{"compound": "removal of one chlorine atom from an isolated SnHCl molecule to leave SnH", "method": "PBE0-D3(BJ)//ωB97X-D3(BJ)", "remark": "not checked against measurements", "bond cleavage energy at 0 K [eV]": 3.84}
{"compound": "a-In-Ga-O (cation ratio In:Ga = 2:1)", "system": "O atom (bonded to 3 In and 1 Ga; 2.59 Å from the defect) at interstitial H (charge -1; as H on metal; nearest metals In at 1.9 Å, Ga at 2.4 Å, In at 2.6 Å, Ga at 2.9 Å and In at 3.0 Å)", "method": "DFT-r2SCAN", "remark": "such values missed their lab check; a learned potential made the glass; usually not the lowest form at this charge", "C_Q(¹⁷O) [MHz]": -3.66, "asymmetry parameter of the nuclear quadrupole interaction": 0.40}